Simulation summary

1. α-quartz silicon dioxide, zirconium–zirconium complex (Zr$_\text{Si}$–Zr$_\text{Si}$), charge +1, spin 1/2, about C1 symmetry: PBEsol on HSE06 geometries net spin on all the O atoms 1.02 electrons, net spin on all the Si atoms 0.00 electrons, net spin on all the Zr atoms -0.02 electrons
2. cubic yttrium(III) oxide, antimony-on-yttrium substitution (Sb$_\text{Y}$), charge +1, spin 1/2, on the Y site with 6 O at a mean 2.28 Å, about C3 symmetry: HSE06 (remark: this charge is never the stable one) net spin on all the O atoms 0.66 electrons, net spin on all the Sb atoms 0.28 electrons, net spin on all the Y atoms 0.06 electrons